Simulation summary

formula	space group	system	theory	remark	result
amorphous TiO2 on GaP	-	-	r2SCAN	a learned potential made the glass; this method failed its lab check	dielectric film density 3.211 g/cm³; ε_inf (insulator) 4.547
Ba2GeP2	No. 14	-	r2SCAN with spin–orbit coupling	The undoped crystal's own electrons and holes change the coefficient by 10 μV/K or more up to 10¹⁸ per cm³ at 600 K and up to 10¹⁹ at 900 K, and the second set's often at heavier doping and lower temperature too. Those values, of which some even have their sign reversed, hang on the gap, and on giving electrons and holes the same relaxation time. r2SCAN usually makes a gap too narrow. HSE06 gives these bands a gap of 0.94 eV	intrinsic S(300 K) along the σ_max axis -767 uV/K; intrinsic Seebeck coefficient along the second most conductive axis at 300 K -925 uV/K
Cm B4C(010) on Fm-3m PbSe(100)	-	-	r2SCAN+rVV10 with HSE06 band edges	this method missed its lab check	conduction band offset (B4C relative to PbSe) 2.27 eV
CaIrPtGe2	I-4m2	-	r2SCAN	-	Vzz(Ir) -8.80 ×10²¹ V/m²; Ir quadrupolar asymmetry parameter ηQ 0.00
Ni8Ir2Ge	C2/m	-	r2SCAN	-	Vzz(Ir) 2.97 ×10²¹ V/m²; Ir quadrupolar asymmetry parameter ηQ 0.79; abs(CQ) for Ir 58.6 MHz; maximum iridium nuclear quadrupole resonance (NQR) frequency 32.2 MHz
AgPSe3	No. 12	hole transport	HSE06 with spin–orbit coupling	-	Seebeck coefficient S at T = 300 K and doping concentration 1e+18 cm⁻³ 641 uV/K; Seebeck coefficient S at T = 300 K and doping concentration 1e+19 cm⁻³ 443 uV/K; Seebeck coefficient S at T = 300 K and doping concentration 1e+20 cm⁻³ 248 uV/K; Seebeck coefficient S at T = 300 K and doping concentration 1e+21 cm⁻³ 77 uV/K
Gd2CoGe2	No. 12	-	r2SCAN	-	Gd 5d PDOS at EF (states/eV/Gd atom) 0.52; Gd 4f PDOS at EF (states/eV/Gd atom) 0.020; Co 3d PDOS at EF (states/eV/Co atom) 1.05; Ge 4s PDOS at EF (states/eV/Ge atom) 0.013; Ge 4p PDOS at EF (states/eV/Ge atom) 0.21
fergusonite YNbO4	C2/c	F on O's site, site 8f at 0.16 0.29 0.66	r2SCAN with HSE06 band edges	further charges may be stable	(+1/0) thermodynamic transition level below the conduction band edge 0.97 eV; (0/-1) thermodynamic transition level below the conduction band edge 0.53 eV
ordered Mg0.2Zn0.8Se	No. 156	-	r2SCAN with spin–orbit coupling	-	a-axis Seebeck coefficient αa (undoped, T = 900 K) -778 uV/K; thermopower S (undoped, c direction, 900 K) -1088 uV/K
La2CoPt	No. 38	-	r2SCAN	-	antiferromagnetic ordering temperature 296 K; Weiss temperature 115 K; bandwidth of spin-wave excitations 237 meV; spin-wave velocity vsw (maximum) 77 km/s; slowest magnon speed 24 km/s
Ta3V3Pt2	No. 155	-	r2SCAN	-	Weiss temperature 49 K
CrAs2F	P-1	-	r2SCAN	-	Bader partial charge averaged over Cr sites 1.34 e; Bader partial charge averaged over As sites -0.28 e; Bader partial charge averaged over F sites -0.78 e